Simulation summary

At the r2SCAN level, hexagonal AlGaN2V4(0001) surface (P-6m2) (top layer Ga, then V and, on the other side, top layer V, then N, V and Al) shows a mean surface energy of 2.44 J/m² and a mean tensile surface stress averaged over directions of 1.5 N/m. According to DD-RSH-CAM, a silicon-on-gallium substitution in monoclinic Ga4MgO7 (C2/c) (8f (0.15, 0.08, 0.83)) (remark: further charges may be stable) has a transition level above valence band (+1/-1) of 6.40 eV and a transition level below conduction band (+1/-1) of 0.09 eV.